Calculated properties

We ran r2SCAN on zeta-diniobium pentoxide (+0.8% uniaxial strain along [010]) and found that its directional harmonic mean hole mass ⟨1/m$_{h}$*⟩⁻¹ is 3.700 m₀.
When Cu$_{2}$Sb$_{2}$Te$_{5}$ in P$\bar{3}$m1 is calculated with PBE+D3(BJ) (remark: doubtful), the density of electronic states g(E) within roughly 0.2 eV on either side of the Fermi level is 0.626 states/eV per atom.